* MoCl5 adsorbate on Mo5Si3(110), Si-terminated: RPBE//rev-vdW-DF2 (remark: the same calculation in rev-vdW-DF2 missed its lab check on binding energies) ΔG_ads (harmonic approximation, 200 °C, 10 Pa) -0.40 eV, ΔG_ads (harmonic approximation, 300 °C, 10 Pa) -0.09 eV, ΔG_ads (harmonic approximation, 400 °C, 10 Pa) 0.21 eV
* the reaction Si2H6* → SiH3SiH2* + H* on Si-terminated C54-TiSi2(111) precovered with 3.7 N(CH3)2 per nm², 1.36 nm² cell: harmonic transition-state theory on RPBE//rev-vdW-DF2 (remark: an adsorbed state may be short-lived; it may split as it lands; the layer rearranges into a higher form than its reference, and a lower one may exist; the barrier may be far too high, as the top wasn't joined to the reactant; no saddle, as the path falls straight to the products; the reactant is unbound in this method, so this means little) log10 of the rate constant of the forward reaction in s⁻¹ at 200 °C -8.2, log10 of the rate constant of the forward reaction in s⁻¹ at 300 °C -5.1, log10 of the rate constant of the forward reaction in s⁻¹ at 400 °C -2.8
* glassy Ga2O3, O atom (neighbours Ga at 1.82 Å (which has 3 O), Ga at 1.93 Å (5 O), Ga at 1.96 Å (6 O); 3.02 Å from the defect) at an O vacancy (charge +1; the missing O was bonded to 2 Ga; nearest metals Ga at 1.8 Å, Ga at 1.9 Å, Ga at 2.6 Å, Ga at 3.6 Å and Ga at 3.6 Å): LAK on r2SCAN geometries (remark: not checked against measurements; a learned potential made the glass; the structure isn't a minimum in HSE06; this form is never the stable one in HSE06) A_iso(¹⁷O) -40.9 MHz, smallest-magnitude ¹⁷O A-tensor principal component -20.4 MHz, oxygen-17 principal hyperfine parameter A of intermediate magnitude -21.2 MHz, ¹⁷O hyperfine tensor eigenvalue of greatest magnitude -81.0 MHz
* gas-phase reaction Al(CH3CH(CH2)CH3)2(CH3) → Al(CH3CH(CH2)CH3)(CH3)2 + CH3CHCH2: ωB97M(2)//PBE0-D3(BJ) (remark: the same calculation in ωB97M-V missed its lab check on main-group barriers) single-step activation enthalpy at 298 K 154.7 kJ/mol
* Y on the Zr sublattice paired with a missing O atom at the 180° ferroelectric domain wall on (010) in polar orthorhombic (Pca2₁) ZrO2, with the tetragonal pattern kept and the polar layers in register, charge +1, defect at (0, 0, 0) and (-0.25, -0.25, -0.25) of the non-polar parent's cell, 3-fold O site, one defect per 54 Å² of wall: PBEsol on r2SCAN+rVV10 geometries (remark: not checked against measurements; the defect's form is only metastable; the wall slides freely from some places; uncorrected for its images' field, which can attract the wall) trapping energy of the defect at the domain wall, positive if attractive 1.122 eV
* the gas-phase reaction MoO(OH)4 → MoO(OH)3 + OH: CCSD(T)//PBE0-D3(BJ) (remark: not checked against measurements) bond dissociation enthalpy (BDE) at 298 K 298.7 kJ/mol
* gas-phase reaction AlH2(nPr) → AlH + C3H8: transition-state theory on r2SCAN-D4//PBE0-D3(BJ) (remark: not checked against measurements) decadic logarithm of k∞ in s⁻¹ at a temperature of 200 °C -11.8, decadic logarithm of k∞ in s⁻¹ at a temperature of 300 °C -7.5, decadic logarithm of k∞ in s⁻¹ at a temperature of 400 °C -4.5
* the transition state in the aqueous cleavage of the Ge-H bond of GeH(GeH3)2-H (a cluster model of germanium) by HF, 3 further explicit waters, etchant at 1 mol/L, direct path with no adduct; at this point: Ge-F forms, Ge-H breaks and 4 H transfers: B3LYP-D4/C-PCM interatomic distance r(Ge-H) for the bond to the departing group 1.807 Å, imaginary frequency magnitude 1135 cm^-1, bond-forming Ge–F distance 2.087 Å, ∠(incoming group···central atom–leaving group) 174 °
* antipolar orthorhombic (Pbca) Hf0.5Zr0.5O2 with Ca on 6.25% of the cation sites and Nb on 12.5% of the cation sites, stress-free, one quasi-random Hf13Zr13Nb4Ca2O64 cell: HSE06 on r2SCAN+rVV10 geometries (remark: not checked against measurements) energy referenced to the polar Pca21 structure -7.9 meV per formula unit
* amorphous In-Zn-O with In:Zn = 1:5, O atom (bonded to 4 Zn; 2.57 Å from the defect) at an O vacancy holding one H (charge +1; as H on metal; the missing O was bonded to 4 Zn; nearest metals Zn at 1.8 Å, Zn at 1.8 Å, Zn at 2.4 Å, Zn at 2.9 Å and Zn at 3.1 Å): r2SCAN (remark: such values missed their lab check; a learned potential made the glass) ¹⁷O QCC (C_Q) 2.65 MHz, asymmetry parameter of the nuclear quadrupole interaction 0.64
* a 6-atom Pt cluster on Pt(111), unreacted with the surface: RPBE (remark: the same calculation in r2SCAN+rVV10 missed its lab check; a larger cell may hold a lower, longer shape) energy of the heaped or upright form less the flat-lying form 0.59 eV
* an O vacancy holding one H in amorphous Ga-Zn oxide (Ga:Zn = 1:5), 21 sampled sites that can trap electrons, Fermi level at the conduction band minimum: DD-PBE0 (remark: a learned potential made the glass; not checked against measurements) fraction of sites where charge state +1 has the lowest formation energy 76 %, fraction of sites where charge state -1 has the lowest formation energy 24 %
* SiMe3Cl adsorbed on Si(100)-(2×1), with one H on each dimer atom, coverage 0.85 per nm², intact: ωB97M-V//r2SCAN+rVV10 (remark: not checked against measurements) E_ads (negative for stable adsorption) -0.38 eV
* the reaction CH2CH* → C2H2* + H* on Ni/Si-terminated NiSi(010) (axes b < a < c): optB88-vdW//rev-vdW-DF2 (remark: the same calculation in rev-vdW-DF2 missed its lab check) E_a from the adsorbed reactant 0.77 eV
* CH3C(O)CHC(CH2)O on the (111) surface of rhodium: RPBE//rev-vdW-DF2 (remark: the same calculation in rev-vdW-DF2 missed its lab check) formation energy relative to CH4(g), H2O(g) and H2(g) 6.87 eV
* amorphous Si3N4, surface groups: 4.3 NH2/nm² + 4.3 NH/nm², reaction N-H* + MoO2Cl2 → N-MoO2Cl* + HCl at a full inhibitor layer of 2,2,6,6-tetramethyl-3,5-heptanedione (enol) (bound by Hthd + NH2* → C11H19O2* + NH3; 1.7 per nm²), 1.16 nm² cell, gas at 10 Pa: transition-state theory on HSE06-D3(BJ)//r2SCAN+rVV10 (remark: not checked against measurements; from a constrained structure, not a true saddle; its edge-sharing tetrahedra may be unusually reactive; one patch of a glass that a learned potential made; the slab has a lower form; with estimated vibrations) common logarithm of the net per-site reaction rate in s⁻¹ at 250 °C, competition from other reactions ignored -11.8, common logarithm of the net per-site reaction rate in s⁻¹ at 400 °C, competition from other reactions ignored -9.2, common logarithm of the net per-site reaction rate in s⁻¹ at 550 °C, competition from other reactions ignored -7.5
* ZnGaInO4 in P2/m, #10, Be interstitial migration, with its cations ordered, path: the lowest for long-range travel along one line, charge +2: PBEsol (remark: a rival form or path lies close; not checked against measurements) migration volume (positive if pressure raises the barrier) 2.5 Å3, slope of migration energy vs. tensile biaxial strain in the (001) plane -127 meV/%, strain coefficient of the migration energy under uniaxial tension along [100] -43 meV/%
* amorphous In-Zn-O with In:Zn = 1:3, O atom (neighbours Zn at 1.92 Å (which has 3 O), Zn at 1.93 Å (4 O), Zn at 2.01 Å (4 O), In at 2.13 Å (6 O); 2.42 Å from the defect) with the most spin in its sphere at interstitial H (charge 0; as H on metal; nearest metals Zn at 1.6 Å, Zn at 1.7 Å, Zn at 2.8 Å, In at 2.9 Å and Zn at 3.4 Å): r2SCAN (remark: a learned potential made the glass; the structure isn't a minimum in HSE06; this form is never the stable one in HSE06) s-orbital spin population in the atom's PAW sphere 0.004 electrons, p-projected spin density integrated over the atomic PAW sphere 0.142 electrons
* neutral Be atom interacting with a neutral Re atom in vacuum, lowest electronic state found, relative to the separate atoms: scalar-relativistic ωB97M-V (remark: not checked against measurements) interaction potential at an internuclear distance of 0.45 Å 657.6 eV, interaction potential at an internuclear distance of 0.5 Å 480.0 eV, interaction potential at an internuclear distance of 0.6 Å 270.6 eV
* monoclinic (P21/c) HfO2 with Al on 6.25% of the cation sites, Sc on 6.25% of the cation sites and compensating vacancies on 3.12% of the O sites, stress-free, one quasi-random Hf28Al2Sc2O62 cell: HSE06 (remark: not checked against measurements) shortest cell edge in the pseudocubic setting 5.131 Å, intermediate-length cell edge in the pseudocubic setting 5.138 Å, longest pseudocubic lattice constant 5.273 Å
* lutetium-doped wurtzite GaN (4.17% of cation sites), stress-free, one quasi-random Ga46Lu2N48 cell, single domain: LDA (remark: not checked against measurements) piezoelectric tensor component e33 0.89 C/m², piezoelectric tensor component e31 -0.47 C/m², piezoelectric tensor component e15 -0.32 C/m², piezoelectric modulus e31,f of a laterally clamped film -0.72 C/m²
* ZrO2 + 6.25 at.% Zn (cation basis), orthorhombic Pbca, antipolar, with 3.12% of O sites empty to balance the dopant charge, stress-free, one quasi-random Zr30Zn2O62 cell: LDA (remark: not checked against measurements) shortest cell edge in the pseudocubic setting 4.992 Å, intermediate-length cell edge in the pseudocubic setting 5.057 Å, longest pseudocubic lattice constant 5.166 Å
* rutile phase of TiO2, (001) film at +3% biaxial strain, space group I-4, the ideal rutile cell's axes a ≤ b: LDA (remark: the same calculation in r2SCAN+rVV10 missed its lab check; r2SCAN+rVV10 missed a lab check of how strain shifts anatase's soft mode; undoped rutile TiO2 comes out much too soft) soft-mode frequency along the a axis 117 cm^-1, soft TO mode frequency for E ∥ b 117 cm^-1, soft-mode frequency along the c axis 132 cm^-1, relative weight of the soft mode in the phonon part of the permittivity (E ∥ a) 0.43, relative contribution of the soft mode to the lattice dielectric constant along b 0.43, soft-mode share of the c-axis lattice permittivity 0.94
* Si3Ge (P-4m2) with B on 6.25% of the Ge sites (7.5×10²⁰ cm⁻³), ordered alloy, periodic array of neutral dopants, at the undoped r2SCAN lattice: r2SCAN (remark: not checked against measurements) change in the hole Fermi energy due to spin-orbit coupling (measured down from the valence band edge, rigid-band undoped host, same hole count) 0.036 eV